First-principles data

Si(100)-(2×1):F with one F per dimer Si atom, one impact of a neutral 35 eV Ar atom, incident along the normal, aimed at a point 0.1 Å from the highest atom, which is F, on a line that passes 0.11 Å from F 1.5 Å above the top and 0.60 Å from Si at the top, slab at 0 K, at the moment of the greatest force on the projectile by DFT (r2SCAN) (remark: not checked against measurements; one trajectory, not a mean) -> PE vs. resting slab + distant projectile 15.97 eV